DFT results

compound	symmetry	functional	ε∞ (r2SCAN)	measured
aluminum bismuth antimonide Al2BiSb	I-42d, #122	r²SCAN	12.01	-
chalcopyrite cadmium germanium diarsenide	-	r²SCAN	15.62	electronic permittivity 12.867 (chalcopyrite, along c)
Zn3SnAs2Te2	P-4m2	r²SCAN	10.42	-
MgHg4SeS4	I-4, #82	r²SCAN	8.21	-
famatinite-type In0.25Ga0.75N	-	r²SCAN	6.14	-
BaSn2TeSe2	P-3m1, #164	r²SCAN	13.17	-
ZnAlAsS	R3m, #160	r²SCAN	6.75	-
lithium aluminum carbide LiAlC	Pnma, #62	r²SCAN	6.76	-
zinc titanium oxide Zn2Ti3O8	P63mc, #186	r²SCAN	5.25	-
Sr2SnSe3	C2/c	r²SCAN	7.50	-
InSbS4	P2/m, #10	r²SCAN	7.68	-
lanthanum iridium oxide La3IrO6	R-3, #148	r²SCAN	5.07	-